Relaxed structures from a DFT study of N on O's site next to a vacancy of O in HfO2 (Pca21); at a 3-fold site of O

They can include metastable forms, forms that only their symmetry keeps from distorting, and reference structures, such as a clean host or a free molecule. Many lattices were held, and may come from another functional. Learned potentials proposed many of the starting structures, and made any amorphous part.

A supercell with the defect (32 Hf, 1 N and 62 O atoms, charge +3), relaxed in r2SCAN:
95
Lattice="10.4922 0 0 0 5.0301 10.1176 5.2461 -10.0602 0" pbc="T T T"
Hf 5.389 -8.873 -0.001
Hf 10.652 -8.891 0.015
Hf 8.048 -6.201 0
Hf 10.662 -3.871 0.021
Hf 8.046 -1.168 0.003
O 11.825 -5.328 1.248
O 3.979 -4.792 1.249
O 1.413 -0.213 1.241
O 6.624 -5.218 1.259
O 9.265 -4.827 1.296
O 6.669 -0.185 1.272
O 3.975 -0.007 1.26
O 9.279 0.198 1.268
O 5.959 -7.908 1.821
O 11.162 -7.944 1.846
O 8.604 -7.235 1.801
O 13.82 -7.175 1.785
O 5.859 -2.848 1.823
O 11.417 -2.82 1.84
O 8.607 -2.188 1.819
Hf 5.081 -6.224 2.522
Hf 10.295 -6.218 2.545
Hf 12.97 -4.048 2.489
Hf 7.67 -3.857 2.525
Hf 10.343 -1.181 2.512
Hf 2.453 1.145 2.522
Hf 7.728 1.184 2.522
Hf 5.165 -1.099 2.562
N 3.243 -2.208 3.337
O 6.467 -5.262 3.793
O 11.732 -4.997 3.825
O 3.851 -4.856 3.825
O 9.025 -4.848 3.809
O 1.245 -0.207 3.796
O 6.51 -0.183 3.809
O 9.115 0.178 3.794
O 3.958 0.335 3.814
O 12.42 -7.838 4.308
O 15.047 -7.198 4.342
O 7.122 -2.842 4.328
O 4.46 -2.24 4.252
O 9.897 -2.205 4.312
O 1.948 2.124 4.348
O 9.847 -7.101 4.417
Hf 8.018 -6.25 5.079
Hf 13.305 -6.212 5.11
Hf 5.462 -3.966 5.081
Hf 8.074 -1.172 5.053
Hf 2.839 -0.969 5.075
Hf 5.471 1.227 5.069
Hf 10.659 1.173 5.066
Hf 10.488 -3.938 5.156
O 6.637 -5.224 6.322
O 11.866 -5.227 6.332
O 14.515 -4.844 6.339
O 6.68 -0.193 6.308
O 11.904 -0.155 6.332
O 4.05 0.223 6.314
O 9.289 0.179 6.333
O 9.223 -4.871 6.368
O 11.268 -2.81 6.721
O 5.955 -2.842 6.822
O 3.339 -2.175 6.763
O 8.633 -2.203 6.816
O 0.703 2.179 6.877
O 5.955 2.152 6.916
O 3.316 2.879 6.929
O 8.569 2.853 6.88
Hf 10.333 -6.232 7.637
Hf 15.542 -6.224 7.605
Hf 7.671 -3.809 7.578
Hf 12.949 -3.846 7.576
Hf 5.082 -1.165 7.577
Hf 10.347 -1.168 7.587
Hf 7.711 1.144 7.606
Hf 2.446 1.196 7.622
O 6.452 -5.2 8.824
O 9.08 -4.791 8.837
O 6.481 -0.208 8.841
O 3.853 0.189 8.839
O 11.698 -5.212 8.867
O 14.321 -4.836 8.857
O 11.712 -0.168 8.854
O 9.105 0.191 8.868
O 7.15 -2.856 9.396
O 12.366 -2.849 9.357
O 4.514 -2.179 9.36
O 9.783 -2.179 9.374
O 1.932 2.167 9.449
O 7.157 2.168 9.415
O 9.805 2.866 9.429
O 4.491 2.883 9.48
Hf 2.713 3.962 9.967
Hf 13.271 -1.184 10.074
Hf 5.427 1.176 10.092

A supercell with the defect (32 Hf, 1 N and 62 O atoms, charge +3), relaxed in HSE06:
95
Lattice="10.4922 0 0 0 5.0301 10.1176 5.2461 -10.0602 0" pbc="T T T"
Hf 5.386 -8.868 0.007
Hf 10.652 -8.887 0.018
Hf 8.044 -6.205 0.007
Hf 10.661 -3.869 0.028
Hf 8.044 -1.172 0.011
O 1.421 -0.198 1.244
O 11.833 -5.319 1.251
O 6.631 -5.207 1.263
O 3.981 -4.794 1.259
O 9.273 -4.837 1.298
O 6.677 -0.175 1.276
O 3.983 -0.016 1.259
O 9.287 0.188 1.271
O 5.967 -7.896 1.809
O 11.173 -7.933 1.832
O 8.613 -7.244 1.79
O 13.83 -7.186 1.772
O 5.864 -2.835 1.812
O 11.429 -2.812 1.828
O 8.616 -2.199 1.809
Hf 5.08 -6.227 2.531
Hf 10.294 -6.221 2.546
Hf 12.97 -4.046 2.5
Hf 7.67 -3.854 2.534
Hf 10.345 -1.187 2.518
Hf 2.453 1.15 2.528
Hf 7.73 1.188 2.529
Hf 5.168 -1.097 2.567
N 3.26 -2.214 3.348
O 6.455 -5.251 3.798
O 11.719 -4.979 3.824
O 3.839 -4.869 3.833
O 9.015 -4.858 3.814
O 1.244 -0.205 3.8
O 6.504 -0.172 3.812
O 9.11 0.166 3.796
O 3.954 0.331 3.817
O 4.455 -2.248 4.241
O 12.411 -7.826 4.296
O 15.04 -7.213 4.329
O 7.117 -2.833 4.319
O 9.893 -2.216 4.3
O 1.939 2.134 4.334
O 9.838 -7.11 4.403
Hf 8.018 -6.255 5.084
Hf 13.307 -6.22 5.122
Hf 5.463 -3.963 5.093
Hf 8.074 -1.173 5.059
Hf 2.846 -0.969 5.078
Hf 5.471 1.231 5.073
Hf 10.662 1.172 5.072
Hf 10.483 -3.938 5.165
O 6.649 -5.211 6.324
O 11.876 -5.218 6.333
O 14.527 -4.858 6.344
O 6.694 -0.182 6.311
O 11.921 -0.144 6.334
O 4.066 0.208 6.315
O 9.303 0.166 6.336
O 9.233 -4.884 6.372
O 11.276 -2.803 6.711
O 5.965 -2.833 6.815
O 3.348 -2.186 6.752
O 8.643 -2.218 6.802
O 0.712 2.191 6.862
O 5.965 2.164 6.904
O 8.58 2.84 6.871
O 3.327 2.864 6.913
Hf 10.332 -6.239 7.644
Hf 15.543 -6.231 7.614
Hf 7.672 -3.804 7.584
Hf 12.949 -3.843 7.579
Hf 5.081 -1.17 7.584
Hf 10.348 -1.175 7.592
Hf 7.71 1.146 7.614
Hf 2.445 1.201 7.629
O 6.443 -5.192 8.831
O 9.066 -4.801 8.84
O 6.468 -0.197 8.845
O 3.84 0.178 8.843
O 11.685 -5.202 8.87
O 14.308 -4.847 8.86
O 11.699 -0.159 8.857
O 9.093 0.179 8.872
O 12.356 -2.838 9.342
O 4.503 -2.189 9.35
O 7.139 -2.845 9.384
O 9.772 -2.19 9.363
O 1.917 2.182 9.43
O 7.143 2.179 9.405
O 9.793 2.854 9.419
O 4.476 2.872 9.47
Hf 2.706 3.966 9.97
Hf 13.268 -1.188 10.08
Hf 5.425 1.18 10.101

A supercell with the defect (32 Hf, 1 N and 62 O atoms, charge +3), relaxed in PBEsol:
95
Lattice="10.4922 0 0 0 5.0301 10.1176 5.2461 -10.0602 0" pbc="T T T"
Hf 10.652 -8.891 0.013
Hf 10.664 -3.871 0.02
Hf 8.047 -1.167 0.001
O 11.821 -5.33 1.25
O 1.411 -0.214 1.243
O 6.622 -5.219 1.263
O 3.98 -4.795 1.252
O 9.263 -4.825 1.301
O 6.668 -0.186 1.275
O 3.971 -0.004 1.262
O 9.277 0.2 1.273
O 5.959 -7.909 1.82
O 11.162 -7.946 1.845
O 8.604 -7.234 1.798
O 13.819 -7.173 1.784
O 5.858 -2.85 1.822
O 11.42 -2.82 1.84
O 8.608 -2.188 1.816
Hf 5.08 -6.223 2.518
Hf 10.294 -6.217 2.543
Hf 12.97 -4.048 2.49
Hf 7.667 -3.857 2.523
Hf 10.34 -1.181 2.51
Hf 2.452 1.143 2.518
Hf 7.727 1.184 2.52
Hf 5.165 -1.098 2.56
N 3.255 -2.212 3.343
O 6.472 -5.268 3.797
O 11.736 -5.002 3.829
O 3.855 -4.85 3.829
O 9.025 -4.847 3.812
O 1.245 -0.21 3.798
O 6.511 -0.184 3.813
O 9.117 0.179 3.798
O 3.96 0.336 3.816
O 4.455 -2.242 4.248
O 12.421 -7.839 4.306
O 15.048 -7.195 4.339
O 7.118 -2.844 4.326
O 9.891 -2.204 4.311
O 1.95 2.119 4.347
O 9.848 -7.1 4.415
Hf 8.02 -6.252 5.077
Hf 13.306 -6.211 5.108
Hf 5.466 -3.971 5.08
Hf 8.077 -1.173 5.051
Hf 2.84 -0.965 5.073
Hf 5.474 1.226 5.067
Hf 10.66 1.172 5.062
Hf 10.489 -3.94 5.156
O 6.637 -5.226 6.328
O 11.865 -5.226 6.336
O 14.514 -4.842 6.344
O 6.678 -0.195 6.312
O 11.901 -0.157 6.336
O 4.049 0.227 6.319
O 9.287 0.182 6.337
O 9.223 -4.871 6.372
O 11.266 -2.811 6.722
O 5.956 -2.841 6.818
O 3.339 -2.173 6.76
O 8.633 -2.201 6.815
O 0.703 2.178 6.872
O 5.956 2.152 6.914
O 3.316 2.882 6.928
O 8.568 2.855 6.878
Hf 10.333 -6.232 7.636
Hf 15.541 -6.224 7.603
Hf 7.669 -3.807 7.576
Hf 12.948 -3.845 7.574
Hf 5.08 -1.164 7.574
Hf 10.346 -1.166 7.585
Hf 7.71 1.143 7.603
Hf 2.444 1.197 7.619
O 6.451 -5.199 8.827
O 9.083 -4.787 8.839
O 6.482 -0.209 8.845
O 3.854 0.191 8.843
O 11.7 -5.212 8.872
O 14.322 -4.834 8.861
O 11.712 -0.168 8.858
O 9.107 0.194 8.873
O 7.149 -2.857 9.394
O 12.365 -2.85 9.356
O 4.513 -2.177 9.357
O 9.782 -2.177 9.373
O 1.93 2.167 9.445
O 7.156 2.167 9.413
O 9.804 2.868 9.427
O 4.49 2.885 9.477
Hf 2.714 3.964 9.966
Hf 5.389 -3.844 10.115
Hf 8.049 -1.17 10.117
Hf 13.272 -1.182 10.072
Hf 5.428 1.176 10.089

A supercell with the defect (32 Hf, 1 N and 62 O atoms, charge +3), relaxed in RPBE:
95
Lattice="10.4922 0 0 0 5.0301 10.1176 5.2461 -10.0602 0" pbc="T T T"
Hf 10.651 -8.895 0.01
Hf 10.664 -3.872 0.014
O 11.813 -5.342 1.245
O 3.975 -4.785 1.234
O 1.406 -0.233 1.238
O 6.612 -5.235 1.252
O 9.255 -4.811 1.291
O 6.657 -0.199 1.264
O 3.96 0.005 1.258
O 9.265 0.213 1.263
O 5.944 -7.928 1.84
O 8.59 -7.218 1.819
O 13.803 -7.158 1.804
O 5.842 -2.87 1.838
O 8.591 -2.17 1.836
O 11.143 -7.961 1.866
O 11.4 -2.83 1.855
Hf 5.081 -6.221 2.509
Hf 10.297 -6.214 2.542
Hf 12.974 -4.037 2.47
Hf 7.666 -3.858 2.512
Hf 10.339 -1.176 2.502
Hf 2.454 1.141 2.514
Hf 7.723 1.181 2.513
Hf 5.157 -1.104 2.551
N 3.236 -2.198 3.324
O 6.485 -5.278 3.786
O 11.755 -5.005 3.824
O 3.864 -4.836 3.812
O 9.038 -4.833 3.8
O 1.245 -0.213 3.791
O 6.515 -0.202 3.804
O 9.122 0.195 3.79
O 3.964 0.343 3.807
O 12.434 -7.855 4.322
O 7.128 -2.856 4.339
O 4.449 -2.235 4.258
O 9.908 -2.185 4.327
O 15.062 -7.172 4.362
O 9.868 -7.078 4.443
O 1.967 2.106 4.372
Hf 8.076 -1.172 5.043
Hf 8.02 -6.246 5.072
Hf 13.301 -6.202 5.094
Hf 5.464 -3.971 5.067
Hf 10.497 -3.935 5.141
Hf 2.827 -0.969 5.068
Hf 5.472 1.223 5.062
Hf 10.656 1.177 5.058
O 6.621 -5.242 6.318
O 11.852 -5.237 6.328
O 14.498 -4.823 6.329
O 6.662 -0.208 6.3
O 11.885 -0.168 6.329
O 4.03 0.242 6.309
O 9.272 0.197 6.327
O 9.213 -4.85 6.36
O 11.268 -2.813 6.721
O 5.943 -2.855 6.83
O 3.33 -2.161 6.772
O 8.619 -2.183 6.835
O 5.936 2.131 6.939
O 0.686 2.16 6.903
O 8.547 2.875 6.895
O 3.296 2.906 6.956
Hf 10.335 -6.226 7.627
Hf 15.538 -6.219 7.592
Hf 7.669 -3.81 7.572
Hf 12.949 -3.847 7.57
Hf 5.08 -1.161 7.565
Hf 10.346 -1.163 7.578
Hf 7.712 1.142 7.595
Hf 2.447 1.194 7.613
O 6.463 -5.213 8.816
O 9.099 -4.776 8.832
O 6.499 -0.227 8.835
O 11.728 -0.183 8.85
O 3.871 0.202 8.831
O 11.716 -5.225 8.861
O 14.337 -4.821 8.851
O 9.122 0.207 8.863
O 7.166 -2.875 9.415
O 12.38 -2.866 9.374
O 4.53 -2.164 9.374
O 9.799 -2.165 9.388
O 7.179 2.147 9.434
O 9.826 2.886 9.447
O 1.963 2.138 9.486
O 4.515 2.903 9.501
Hf 2.721 3.956 9.962
Hf 5.393 -3.847 10.109
Hf 8.053 -1.168 10.11
Hf 13.274 -1.181 10.067
Hf 5.43 1.173 10.078
Hf 8.048 3.864 10.111
